DFT results

crystal & space group & system & method & remark & result \\
\hline
Ru2Al3 & I4/mmm & free-standing 0.77 nm diameter [110] nanowire, 15 atoms per repeat, as Al9Ru6, 300 K, current along the wire & RPBE on rescaled r²SCAN geometries & not checked against measurements & conductance in the ballistic limit (Fermi energy shifted by -0.2 eV) 5.05 G₀; conductance in the ballistic limit (Fermi energy shifted by -0.1 eV) 4.98 G₀; conductance in the ballistic limit (Fermi energy shifted by +0.1 eV) 5.82 G₀; conductance in the ballistic limit (Fermi energy shifted by +0.2 eV) 5.62 G₀ \\
PtAl2 & Fm-3m & free-standing 0.82 nm diameter [100] nanowire, 18 atoms per repeat, as Al12Pt6, 300 K, current along the wire & DFT (r2SCAN) & not checked against measurements & conductance in the ballistic limit (Fermi energy shifted by -0.2 eV) 3.22 G₀; conductance in the ballistic limit (Fermi energy shifted by -0.1 eV) 3.74 G₀; conductance in the ballistic limit (Fermi energy shifted by +0.1 eV) 3.50 G₀; conductance in the ballistic limit (Fermi energy shifted by +0.2 eV) 2.21 G₀ \\
ScAl & Pm-3m & free-standing 1.32 nm diameter [100] nanowire, 24 atoms per repeat, as Al12Sc12, 300 K, current along the wire & RPBE on rescaled r²SCAN geometries & not checked against measurements & ballistic conductance 7.87 G₀; ballistic Landauer conductance per cross-sectional area G/A 0.437 ×10¹⁵ S/m²; specific ballistic conductance (G/A) divided by its bulk value 1.15; electrical conductivity normalized to the bulk value for the same constant relaxation time 0.744; percentage of ballistic conductance carried by majority-spin electrons 50 % \\
TaSi$_{2}$ (tantalum silicide) & P6$_{2}$22, no. 180 & free-standing [0001] nanowire (d = 0.87 nm), wire stoichiometry Ta$_{9}$Si$_{18}$, 27 atoms in the 1D unit cell, temperature 300 K, axial current flow & DFT (r2SCAN) & not checked against measurements; partly reconstructed from the ideal cut; magnetic here, unlike the bulk, perhaps spuriously & ballistic conductance 1.55 G₀; ballistic Landauer conductance per cross-sectional area G/A 0.201 ×10¹⁵ S/m²; specific ballistic conductance (G/A) divided by its bulk value 0.604; electrical conductivity normalized to the bulk value for the same constant relaxation time 0.215; percentage of ballistic conductance carried by majority-spin electrons 43 % \\
intermetallic Cu$_{3}$Al & Pmmn, no. 59 & free-standing [100] nanowire (d = 0.94 nm), with a the shorter of a and b, 24 atoms per period, composition Al$_{6}$Cu$_{18}$, 300 K, current flowing along the wire & PBEsol on rescaled r²SCAN geometries & not checked against measurements & conductance in the ballistic limit (Fermi energy shifted by -0.2 eV) 6.96 G₀; conductance in the ballistic limit (Fermi energy shifted by -0.1 eV) 8.67 G₀; conductance in the ballistic limit (Fermi energy shifted by +0.1 eV) 8.30 G₀; conductance in the ballistic limit (Fermi energy shifted by +0.2 eV) 8.53 G₀ \\
TaC (tantalum carbide) & Fm$\bar{3}$m, no. 225 & free-standing [100] nanowire (d = 0.76 nm), wire stoichiometry Ta$_{9}$C$_{9}$, 18 atoms in the 1D unit cell, temperature 300 K, axial current flow & PBEsol on rescaled r²SCAN geometries & not checked against measurements & conductance in the ballistic limit (Fermi energy shifted by -0.2 eV) 5.39 G₀; conductance in the ballistic limit (Fermi energy shifted by -0.1 eV) 5.82 G₀; conductance in the ballistic limit (Fermi energy shifted by +0.1 eV) 5.00 G₀; conductance in the ballistic limit (Fermi energy shifted by +0.2 eV) 5.03 G₀ \\
AuAl2 & Fm-3m & free-standing 0.48 nm diameter [100] nanowire, 6 atoms per repeat, as Al4Au2, 300 K, current along the wire & RPBE on rescaled r²SCAN geometries & not checked against measurements & conductance in the ballistic limit (Fermi energy shifted by -0.2 eV) 2.01 G₀; conductance in the ballistic limit (Fermi energy shifted by -0.1 eV) 2.89 G₀; conductance in the ballistic limit (Fermi energy shifted by +0.1 eV) 2.70 G₀; conductance in the ballistic limit (Fermi energy shifted by +0.2 eV) 2.96 G₀ \\
intermetallic Nb$_{3}$Al & Pm$\bar{3}$n, no. 223 & free-standing [100] nanowire (d = 0.59 nm), wire stoichiometry Al$_{2}$Nb$_{6}$, 8 atoms in the 1D unit cell, temperature 300 K, axial current flow & PBEsol + non-self-consistent spin-orbit coupling on rescaled r²SCAN geometries & not checked against measurements; functionals differ widely on its moments; run without spin, though it may be magnetic & conductance in the ballistic limit (Fermi energy shifted by -0.2 eV) 3.72 G₀; conductance in the ballistic limit (Fermi energy shifted by -0.1 eV) 3.38 G₀; conductance in the ballistic limit (Fermi energy shifted by +0.1 eV) 4.66 G₀; conductance in the ballistic limit (Fermi energy shifted by +0.2 eV) 3.35 G₀ \\
OsSi & Pm-3m & free-standing 0.56 nm diameter [110] nanowire, 8 atoms per repeat, as Os4Si4, 300 K, current along the wire & PBEsol on rescaled r²SCAN geometries & not checked against measurements & conductance in the ballistic limit (Fermi energy shifted by -0.2 eV) 2.43 G₀; conductance in the ballistic limit (Fermi energy shifted by -0.1 eV) 3.62 G₀; conductance in the ballistic limit (Fermi energy shifted by +0.1 eV) 2.52 G₀; conductance in the ballistic limit (Fermi energy shifted by +0.2 eV) 3.28 G₀ \\
NbAs (niobium arsenide) & I4$_{1}$md, no. 109 & free-standing [100] nanowire (d = 1.65 nm), wire stoichiometry Nb$_{21}$As$_{21}$, 42 atoms in the 1D unit cell, temperature 300 K, axial current flow & RPBE on rescaled r²SCAN geometries & not checked against measurements; partly reconstructed from the ideal cut; its moments gain little, and may vanish with more k-points & ballistic conductance 7.02 G₀; ballistic Landauer conductance per cross-sectional area G/A 0.250 ×10¹⁵ S/m²; specific ballistic conductance (G/A) divided by its bulk value 4.67; electrical conductivity normalized to the bulk value for the same constant relaxation time 1.58; percentage of ballistic conductance carried by majority-spin electrons 52 % \\
Pt2Si & I4/mmm & free-standing 0.8 nm diameter [110] nanowire, 18 atoms per repeat, as Pt12Si6, 300 K, current along the wire & PBEsol + non-self-consistent spin-orbit coupling on rescaled r²SCAN geometries & not checked against measurements & conductance in the ballistic limit (Fermi energy shifted by -0.2 eV) 2.63 G₀; conductance in the ballistic limit (Fermi energy shifted by -0.1 eV) 1.93 G₀; conductance in the ballistic limit (Fermi energy shifted by +0.1 eV) 1.76 G₀; conductance in the ballistic limit (Fermi energy shifted by +0.2 eV) 2.47 G₀ \\
intermetallic Al$_{3}$Hf & I4/mmm, no. 139 & free-standing [001] nanowire (d = 0.63 nm), D0_22, 16-atom repeat unit (Al$_{12}$Hf$_{4}$), T = 300 K, axial transport & DFT (r2SCAN) & not checked against measurements; partly reconstructed from the ideal cut; magnetic here, unlike the bulk, perhaps spuriously; gapped, so only thermal carriers conduct and the value is very unsure & ballistic conductance 0.137 G₀; ballistic Landauer conductance per cross-sectional area G/A 0.0346 ×10¹⁵ S/m²; specific ballistic conductance (G/A) divided by its bulk value 0.0731; electrical conductivity normalized to the bulk value for the same constant relaxation time 0.0212 \\
TaN (tantalum nitride) & P$\bar{6}$m2, no. 187 & free-standing [2$\bar{1}$$\bar{1}$0] nanowire (d = 1.56 nm), wire stoichiometry Ta$_{26}$N$_{26}$, 52 atoms in the 1D unit cell, temperature 300 K, axial current flow & PBEsol on rescaled r²SCAN geometries & not checked against measurements & ballistic conductance 12.1 G₀; ballistic Landauer conductance per cross-sectional area G/A 0.498 ×10¹⁵ S/m²; specific ballistic conductance (G/A) divided by its bulk value 10.7; electrical conductivity normalized to the bulk value for the same constant relaxation time 9.79; percentage of ballistic conductance carried by majority-spin electrons 57 % \\
intermetallic Al$_{3}$Ti & I4/mmm, no. 139 & free-standing [001] nanowire (d = 0.43 nm), D0_22, 8-atom repeat unit (Al$_{6}$Ti$_{2}$), T = 300 K, axial transport & RPBE on rescaled r²SCAN geometries & not checked against measurements; partly reconstructed from the ideal cut & conductance in the ballistic limit (Fermi energy shifted by -0.2 eV) 2.75 G₀; conductance in the ballistic limit (Fermi energy shifted by -0.1 eV) 2.16 G₀; conductance in the ballistic limit (Fermi energy shifted by +0.1 eV) 2.00 G₀; conductance in the ballistic limit (Fermi energy shifted by +0.2 eV) 1.91 G₀ \\
intermetallic Pt$_{2}$Al$_{3}$ & P$\bar{3}$m1, no. 164 & free-standing [0001] nanowire (d = 0.97 nm), wire stoichiometry Al$_{14}$Pt$_{10}$, 24 atoms in the 1D unit cell, temperature 300 K, axial current flow & DFT (r2SCAN) & not checked against measurements & ballistic conductance 4.70 G₀; ballistic Landauer conductance per cross-sectional area G/A 0.495 ×10¹⁵ S/m²; specific ballistic conductance (G/A) divided by its bulk value 1.54; electrical conductivity normalized to the bulk value for the same constant relaxation time 1.06 \\
Ir & Fm$\bar{3}$m, no. 225 & free-standing [100] nanowire (d = 2.04 nm), temperature 300 K, axial current flow, 88 atoms in the 1D unit cell & RPBE on rescaled r²SCAN geometries & not checked against measurements & conductance in the ballistic limit (Fermi energy shifted by -0.2 eV) 34.8 G₀; conductance in the ballistic limit (Fermi energy shifted by -0.1 eV) 35.1 G₀; conductance in the ballistic limit (Fermi energy shifted by +0.1 eV) 32.1 G₀; conductance in the ballistic limit (Fermi energy shifted by +0.2 eV) 39.0 G₀ \\
HfN (hafnium nitride) & Fm$\bar{3}$m, no. 225 & free-standing [100] nanowire (d = 0.62 nm), wire stoichiometry Hf$_{6}$N$_{6}$, 12 atoms in the 1D unit cell, temperature 300 K, axial current flow & DFT (r2SCAN) & not checked against measurements & conductance in the ballistic limit (Fermi energy shifted by -0.2 eV) 4.00 G₀; conductance in the ballistic limit (Fermi energy shifted by -0.1 eV) 4.46 G₀; conductance in the ballistic limit (Fermi energy shifted by +0.1 eV) 5.03 G₀; conductance in the ballistic limit (Fermi energy shifted by +0.2 eV) 5.54 G₀ \\
TiSi$_{2}$ (titanium silicide) & Cmcm, no. 63 & free-standing [100] nanowire (d = 1.47 nm), wire stoichiometry Ti$_{14}$Si$_{28}$, 42 atoms in the 1D unit cell, temperature 300 K, axial current flow & DFT (r2SCAN) & not checked against measurements; magnetic here, unlike the bulk, perhaps spuriously; functionals differ widely on its moments; its moments gain little, and may vanish with more k-points & ballistic conductance 6.19 G₀; ballistic Landauer conductance per cross-sectional area G/A 0.284 ×10¹⁵ S/m²; specific ballistic conductance (G/A) divided by its bulk value 0.784; electrical conductivity normalized to the bulk value for the same constant relaxation time 0.323; percentage of ballistic conductance carried by majority-spin electrons 54 % \\
CoSi (cobalt silicide) & P2$_{1}$3, no. 198 & free-standing [100] nanowire (d = 0.78 nm), wire stoichiometry Co$_{10}$Si$_{10}$, 20 atoms in the 1D unit cell, temperature 300 K, axial current flow & DFT (r2SCAN) & not checked against measurements; magnetic here, unlike the bulk, perhaps spuriously; functionals differ widely on its moments; another spin state competes; another spin state is nearly tied, and may conduct very differently; very sensitive to the Fermi level & ballistic conductance 1.02 G₀; ballistic Landauer conductance per cross-sectional area G/A 0.165 ×10¹⁵ S/m²; specific ballistic conductance (G/A) divided by its bulk value 2.51; electrical conductivity normalized to the bulk value for the same constant relaxation time 1.85; percentage of ballistic conductance carried by majority-spin electrons 85 % \\
Al3Ir & P63/mmc & free-standing 0.46 nm diameter [10-10] nanowire, 8 atoms per repeat, as Al6Ir2, 300 K, current along the wire & RPBE on rescaled r²SCAN geometries & not checked against measurements; partly reconstructed from the ideal cut & ballistic conductance 2.79 G₀; ballistic Landauer conductance per cross-sectional area G/A 1.28 ×10¹⁵ S/m²; specific ballistic conductance (G/A) divided by its bulk value 5.01; electrical conductivity normalized to the bulk value for the same constant relaxation time 4.07; percentage of ballistic conductance carried by majority-spin electrons 62 % \\
IrSi (iridium silicide) & Pnma, no. 62 & free-standing [010] nanowire (d = 1.33 nm), wire stoichiometry Ir$_{16}$Si$_{16}$, 32 atoms in the 1D unit cell, temperature 300 K, axial current flow & PBEsol + non-self-consistent spin-orbit coupling on rescaled r²SCAN geometries & not checked against measurements & conductance in the ballistic limit (Fermi energy shifted by -0.2 eV) 9.26 G₀; conductance in the ballistic limit (Fermi energy shifted by -0.1 eV) 9.62 G₀; conductance in the ballistic limit (Fermi energy shifted by +0.1 eV) 10.9 G₀; conductance in the ballistic limit (Fermi energy shifted by +0.2 eV) 10.8 G₀ \\
Ta$_{2}$Si (tantalum silicide) & I4/mcm, no. 140 & free-standing [100] nanowire (d = 0.83 nm), wire stoichiometry Ta$_{14}$Si$_{7}$, 21 atoms in the 1D unit cell, temperature 300 K, axial current flow & RPBE on rescaled r²SCAN geometries & not checked against measurements; functionals differ widely on its moments & conductance in the ballistic limit (Fermi energy shifted by -0.2 eV) 1.36 G₀; conductance in the ballistic limit (Fermi energy shifted by -0.1 eV) 1.63 G₀; conductance in the ballistic limit (Fermi energy shifted by +0.1 eV) 1.64 G₀; conductance in the ballistic limit (Fermi energy shifted by +0.2 eV) 1.76 G₀ \\
RhSi (rhodium silicide) & Pnma, no. 62 & free-standing [100] nanowire (d = 0.61 nm), wire stoichiometry Rh$_{6}$Si$_{6}$, 12 atoms in the 1D unit cell, temperature 300 K, axial current flow & PBEsol on rescaled r²SCAN geometries & not checked against measurements; functionals differ widely on its moments & conductance in the ballistic limit (Fermi energy shifted by -0.2 eV) 2.39 G₀; conductance in the ballistic limit (Fermi energy shifted by -0.1 eV) 1.51 G₀; conductance in the ballistic limit (Fermi energy shifted by +0.1 eV) 2.04 G₀; conductance in the ballistic limit (Fermi energy shifted by +0.2 eV) 2.22 G₀ \\
Pd2Al3 & P-3m1 & free-standing 1.25 nm diameter [0001] nanowire, 40 atoms per repeat, as Al24Pd16, 300 K, current along the wire & RPBE on rescaled r²SCAN geometries & not checked against measurements & ballistic conductance 7.87 G₀; ballistic Landauer conductance per cross-sectional area G/A 0.481 ×10¹⁵ S/m²; specific ballistic conductance (G/A) divided by its bulk value 1.06; electrical conductivity normalized to the bulk value for the same constant relaxation time 0.745 \\